Calculated properties

compound  space group  functional  CIELAB lightness L*  a* value  color parameter b*  C* (CIELAB color)
ScPtGe  Pnma  DFT-r2SCAN  71  2  -1  2
ytterbium dihydride  P6₃/mmc, No. 194  DFT-r2SCAN  66  -5  15  16
W₃Ni₂N  P4₁32, No. 213  DFT-r2SCAN  81  -1  2  2
Pt5Al  Cmmm  DFT-r2SCAN  85  -1  2  2